{"formula": "ZrTiZn4", "sg": "F-43m", "xc": "r²SCAN", "elastic stiffness C11 [GPa]": 207, "elastic stiffness C12 [GPa]": 70.2, "elastic stiffness C44 [GPa]": 76.5}
{"formula": "Hf3NiRh2InAl2", "sg": "Amm2", "xc": "r²SCAN", "elastic stiffness C44 [GPa]": 73.8, "elastic stiffness C55 [GPa]": 90.8, "elastic stiffness C66 [GPa]": 99.1}
{"formula": "La₄SnBiTe₂", "sg": "#10", "xc": "r2SCAN+rVV10", "elastic stiffness C46 [GPa]": 19.9}
{"formula": "Na₂Y(CO₃)₂(OH)", "sg": "#15", "xc": "r2SCAN+rVV10", "elastic stiffness C44 [GPa]": 23.5, "elastic stiffness C55 [GPa]": 24.7, "elastic stiffness C66 [GPa]": 10.7, "elastic stiffness C15 [GPa]": 7.9, "elastic stiffness C25 [GPa]": -4.8, "elastic stiffness C35 [GPa]": 2.6}
{"formula": "C4H8GeO8", "sg": "P21/c", "xc": "r2SCAN+rVV10", "elastic stiffness C11 [GPa]": 75.0, "elastic stiffness C12 [GPa]": 19.6, "elastic stiffness C13 [GPa]": 9.9, "elastic stiffness C22 [GPa]": 45.3, "elastic stiffness C23 [GPa]": 15.1, "elastic stiffness C33 [GPa]": 30.6}
{"formula": "Li₂Mg₂Si₄O₁₁", "sg": "#2", "xc": "r²SCAN", "elastic stiffness C24 [GPa]": 3.2, "elastic stiffness C25 [GPa]": -1.9, "elastic stiffness C26 [GPa]": -1.6, "elastic stiffness C34 [GPa]": -14.9, "elastic stiffness C35 [GPa]": 0.0, "elastic stiffness C36 [GPa]": -3.9}
{"formula": "K₃AuSe₂", "sg": "#167", "xc": "r2SCAN+rVV10", "elastic stiffness C11 [GPa]": 29.6, "elastic stiffness C12 [GPa]": 15.8, "elastic stiffness C13 [GPa]": 14.3, "elastic stiffness C33 [GPa]": 40.0, "elastic stiffness C44 [GPa]": 8.7, "elastic stiffness C14 [GPa]": 0.3}
{"formula": "La₃YN₄", "sg": "#13", "xc": "r²SCAN", "elastic stiffness C46 [GPa]": -17.9}
{"formula": "Ba2Mg2Ga", "sg": "C2/c", "xc": "r²SCAN", "elastic stiffness C11 [GPa]": 40.6, "elastic stiffness C12 [GPa]": 15.1, "elastic stiffness C13 [GPa]": 14.0, "elastic stiffness C22 [GPa]": 38.1, "elastic stiffness C23 [GPa]": 15.1, "elastic stiffness C33 [GPa]": 40.7}
{"formula": "LiC5H3O2N4·2H2O", "sg": "P1", "xc": "r2SCAN+rVV10", "elastic stiffness C44 [GPa]": 15.9, "elastic stiffness C55 [GPa]": 13.5, "elastic stiffness C66 [GPa]": 29.8, "elastic stiffness C14 [GPa]": 2.2, "elastic stiffness C15 [GPa]": -4.5, "elastic stiffness C16 [GPa]": -19.8}
{"formula": "strontium hexafluorogermanate (SrGeF₆)", "sg": "#225", "xc": "r²SCAN", "elastic stiffness C11 [GPa]": 146, "elastic stiffness C12 [GPa]": 10.3, "elastic stiffness C44 [GPa]": 6.7}
{"formula": "HoRu2SiC", "sg": "Cmcm", "xc": "r²SCAN", "elastic stiffness C11 [GPa]": 250, "elastic stiffness C12 [GPa]": 159, "elastic stiffness C13 [GPa]": 142, "elastic stiffness C22 [GPa]": 366, "elastic stiffness C23 [GPa]": 133, "elastic stiffness C33 [GPa]": 328}